Simulation summary

compound; case; theory; remark; result
reaction Mo((CH3)3CN)(N(CH3)2)* → Mo((CH3)3CN)* + N(CH3)2* on Mo(110); -; harmonic transition-state theory on r2SCAN+rVV10//rev-vdW-DF2; the same calculation in rev-vdW-DF2 missed its lab check on barriers; "log10 of the forward rate constant in s⁻¹ (200 °C) 5.7; log10 of the forward rate constant in s⁻¹ (300 °C) 7.0; log10 of the forward rate constant in s⁻¹ (400 °C) 7.9"
elementary step SiCl₂N(C(CH₃)(NCH₃))(CH₃)* → SiCl₂* + Me-amd* on the silicon-terminated (111) surface of NiSi₂; Me-amd: N,N'-dimethylacetamidinate; harmonic transition-state theory on optB88-vdW//rev-vdW-DF2; the same calculation in rev-vdW-DF2 missed its lab check on barriers; "log10 of the forward rate constant in s⁻¹ (200 °C) 4.7; log10 of the forward rate constant in s⁻¹ (300 °C) 6.1; log10 of the forward rate constant in s⁻¹ (400 °C) 7.2; log10 of the backward rate constant in s⁻¹ (300 °C, per site at unit coverages) 6.7"
AlH₃* + CoCl₂* -> AlH₃Cl* + CoCl* on Al/Co-terminated CoAl (110); -; harmonic transition-state theory on r2SCAN+rVV10//rev-vdW-DF2; "the same calculation in rev-vdW-DF2 missed its lab check on barriers; the energy of spin polarization is rev-vdW-DF2's; the program warned about an electronic state; may be too high, as its change with spin is borrowed; only an estimate, as no saddle converged; the slab's lower magnetic state isn't used"; "log10 of the forward rate constant in s⁻¹ (200 °C, per site at unit coverages) 10.3; log10 of the forward rate constant in s⁻¹ (300 °C, per site at unit coverages) 10.7; log10 of the forward rate constant in s⁻¹ (400 °C, per site at unit coverages) 10.9; log10 of the backward rate constant in s⁻¹ (300 °C, per site at unit coverages) 9.7"
splitting of Al(CH₃)ClF* into AlClF* and CH₃* on the Al₃Ta(110) surface with aluminum as the outermost layer; -; harmonic transition-state theory on optB88-vdW//rev-vdW-DF2; the same calculation in rev-vdW-DF2 missed its lab check on barriers; "log10 of the forward rate constant in s⁻¹ (200 °C) 2.6; log10 of the forward rate constant in s⁻¹ (300 °C) 4.3; log10 of the forward rate constant in s⁻¹ (400 °C) 5.4; log10 of the backward rate constant in s⁻¹ (300 °C, per site at unit coverages) 10.0; log10 of the reaction probability per collision from the gas (300 °C) 0.0"
dissociation of adsorbed MoO(OH)Cl₂ into adsorbed MoOCl₂ and OH on the Si-terminated (112) surface of tetragonal MoSi₂; -; harmonic transition-state theory on RPBE//rev-vdW-DF2; -; "log10 of the forward rate constant in s⁻¹ (200 °C) 12.5; log10 of the forward rate constant in s⁻¹ (300 °C) 12.5; log10 of the forward rate constant in s⁻¹ (400 °C) 12.6; log10 of the backward rate constant in s⁻¹ (300 °C, per site at unit coverages) 4.6"
splitting of chemisorbed AlBrCl₂ into adsorbed AlCl₂ and a bromine adatom on Al-terminated Al₃Ti(110); -; harmonic transition-state theory on RPBE//rev-vdW-DF2; -; "log10 of the forward rate constant in s⁻¹ (200 °C) 11.0; log10 of the forward rate constant in s⁻¹ (300 °C) 11.3; log10 of the forward rate constant in s⁻¹ (400 °C) 11.5; log10 of the backward rate constant in s⁻¹ (300 °C, per site at unit coverages) 11.0; log10 of the reaction probability per collision from the gas (300 °C) 0.0"
the reaction NH2NH* → NHNH* + H* on Rh(211); -; harmonic transition-state theory on optB88-vdW//rev-vdW-DF2; the same calculation in rev-vdW-DF2 missed its lab check on barriers; "log10 of the forward rate constant in s⁻¹ (200 °C) 4.5; log10 of the forward rate constant in s⁻¹ (300 °C) 6.1; log10 of the forward rate constant in s⁻¹ (400 °C) 7.2; log10 of the backward rate constant in s⁻¹ (300 °C, per site at unit coverages) 3.1"
reaction SiCH3* → CH3* + Si* on Ru/Si-terminated CsCl-type RuSi(110); -; harmonic transition-state theory on optB88-vdW//rev-vdW-DF2; the same calculation in rev-vdW-DF2 missed its lab check on barriers; "log10 of the forward rate constant in s⁻¹ (200 °C) -2.8; log10 of the forward rate constant in s⁻¹ (300 °C) -0.2; log10 of the forward rate constant in s⁻¹ (400 °C) 1.6; log10 of the backward rate constant in s⁻¹ (300 °C, per site at unit coverages) 8.2"
TiNI₃(a) → TiI₃(a) + N(a) step on the TiN(100) slab with a terminating layer of N and Ti atoms; -; harmonic transition-state theory on r2SCAN+rVV10//rev-vdW-DF2; the same calculation in rev-vdW-DF2 missed its lab check on barriers; "log10 of the forward rate constant in s⁻¹ (200 °C) -20.7; log10 of the forward rate constant in s⁻¹ (300 °C) -14.7; log10 of the forward rate constant in s⁻¹ (400 °C) -10.5; log10 of the backward rate constant in s⁻¹ (300 °C, per site at unit coverages) 7.7"
surface reaction SiHBr₂_ads → SiHBr_ads + Br_ads on C54-type TiSi₂(131) terminated by both Si and Ti atoms (axis convention a < b < c); -; harmonic transition-state theory on RPBE//rev-vdW-DF2; -; "log10 of the forward rate constant in s⁻¹ (200 °C) 12.0; log10 of the forward rate constant in s⁻¹ (300 °C) 12.2; log10 of the forward rate constant in s⁻¹ (400 °C) 12.2; log10 of the backward rate constant in s⁻¹ (300 °C, per site at unit coverages) 4.3"
surface reaction CH₂NCH₂CH₂N_ads → CHNCH₂CH₂N_ads + H_ads on NiAl(110), Al/Ni termination; -; harmonic transition-state theory on r2SCAN+rVV10//rev-vdW-DF2; the same calculation in rev-vdW-DF2 missed its lab check on barriers; "log10 of the forward rate constant in s⁻¹ (200 °C) 6.1; log10 of the forward rate constant in s⁻¹ (300 °C) 7.4; log10 of the forward rate constant in s⁻¹ (400 °C) 8.4; log10 of the backward rate constant in s⁻¹ (300 °C, per site at unit coverages) 5.0"
the reaction BH2OC(CH3)(CHC(CH3)(O))* → BHOC(CH3)(CHC(CH3)(O))* + H* on Cu(111); -; harmonic transition-state theory on r2SCAN+rVV10//rev-vdW-DF2; the same calculation in rev-vdW-DF2 missed its lab check on barriers; "log10 of the forward rate constant in s⁻¹ (200 °C) 7.9; log10 of the forward rate constant in s⁻¹ (300 °C) 8.9; log10 of the forward rate constant in s⁻¹ (400 °C) 9.5; log10 of the backward rate constant in s⁻¹ (300 °C, per site at unit coverages) 9.9; log10 of the reaction probability per collision from the gas (300 °C) -2.9"